{"formula": "PbZn2CdSe2Te2", "sg": "Cm", "xc": "r2SCAN", "bulk modulus [GPa]": 31}
{"formula": "TiMo2", "sg": "Cmmm", "xc": "EAM (force field)", "bulk modulus [GPa]": 201}
{"formula": "SnGeSi8", "sg": "Cm", "xc": "PET-OMat-S (machine-learned potential)", "bulk modulus [GPa]": 76}
{"formula": "BaSrLa4Zn2O10", "sg": "I422", "xc": "PBEsol", "bulk modulus [GPa]": 115}
{"formula": "Ni2Al3", "sg": "P63/mmc", "xc": "PBEsol", "bulk modulus [GPa]": 124}
{"formula": "rock-salt SrO", "sg": "Fm-3m", "xc": "AFQMC", "bulk modulus [GPa]": 92, "experiment": "bulk modulus 91 GPa (halite, 298 K, isothermal)"}
{"formula": "Zn3GaAlS6", "sg": "R3m", "xc": "PBEsol", "bulk modulus [GPa]": 71}
{"formula": "La2PdCu", "sg": "Amm2", "xc": "MACE-MPA-0 (machine-learned potential)", "bulk modulus [GPa]": 45}
{"formula": "half-Heusler NaZnSb", "sg": "F-43m", "xc": "LDA", "bulk modulus [GPa]": 48}
{"formula": "HgTe", "sg": "P3221", "xc": "PBEsol", "bulk modulus [GPa]": 32, "experiment": "HgTe (4-coordinated): bulk modulus 42.3 GPa"}
{"formula": "SnSi5C6", "sg": "P3m1", "xc": "GFN1-xTB (tight binding)", "bulk modulus [GPa]": 201}
{"formula": "SrCa3S4", "sg": "P4/mmm", "xc": "PET-OMat-S (machine-learned potential)", "bulk modulus [GPa]": 55}
{"formula": "Sr2SiO4", "sg": "P21/m", "xc": "PBEsol", "bulk modulus [GPa]": 66}
{"formula": "MgCdIn4O8", "sg": "F-43m", "xc": "PBEsol", "bulk modulus [GPa]": 140}
{"formula": "Sc2PtO2", "sg": "I4/mmm", "xc": "SevenNet-l3i5 (machine-learned potential)", "bulk modulus [GPa]": 109}
{"formula": "Ni3Zn3Si", "sg": "R-3m", "xc": "HSE06", "bulk modulus [GPa]": 143}
{"formula": "Zr3InB4", "sg": "Pmmm", "xc": "HSE06", "bulk modulus [GPa]": 157}
{"formula": "Zn2Pt5Cu", "sg": "I4/mmm", "xc": "PBEsol", "bulk modulus [GPa]": 231}
{"formula": "Cd2MgZn3S2Se4", "sg": "P1", "xc": "PET-MAD-S 1.6+D3(BJ) (machine-learned potential)", "bulk modulus [GPa]": 61}
{"formula": "HfMoN", "sg": "P4/nmm", "xc": "SG4", "bulk modulus [GPa]": 277}
{"formula": "NbNi2", "sg": "P6/mmm", "xc": "HISS", "bulk modulus [GPa]": 220}
{"formula": "K2LiBi", "sg": "Cmcm", "xc": "PBEsol", "bulk modulus [GPa]": 14}
{"formula": "FrCdCl3", "sg": "Pm-3m", "xc": "SG4", "bulk modulus [GPa]": 34}
{"formula": "LuBiV2O8", "sg": "I-4", "xc": "r2SCAN", "bulk modulus [GPa]": 152}
{"formula": "La3Sb2Te", "sg": "P-3m1", "xc": "PBEsol", "bulk modulus [GPa]": 59}
{"formula": "Ga2Al2As3Bi", "sg": "Fmm2", "xc": "GFN1-xTB (tight binding)", "bulk modulus [GPa]": 50}
{"formula": "Pt4NiAu", "sg": "P4/mmm", "xc": "PBEsol", "bulk modulus [GPa]": 251}
{"formula": "YNi3Si2", "sg": "Cmmm", "xc": "PBEsol", "bulk modulus [GPa]": 169}
{"formula": "CdHfZn4", "sg": "P6/mmm", "xc": "PBEsol", "bulk modulus [GPa]": 94}
{"formula": "BaCaZn2Si2", "sg": "P-3m1", "xc": "HSE06", "bulk modulus [GPa]": 51}
{"formula": "PbCd3Se4", "sg": "Cm", "xc": "PET-OMAD-S (machine-learned potential)", "bulk modulus [GPa]": 33}
{"formula": "YSc2InN", "sg": "P4/mmm", "xc": "PBEsol", "bulk modulus [GPa]": 106}